Simulation summary

Task: estimate the optB88-vdW//rev-vdW-DF2 result for the reaction CH3C(C)C(CH2)(CH3)O* + O* → CH3C(C)C(CH)(CH3)O* + OH* on the Ru(0001) surface (remark: not checked against measurements).
Answer: reaction energy for separately adsorbed reactants and products 0.71 eV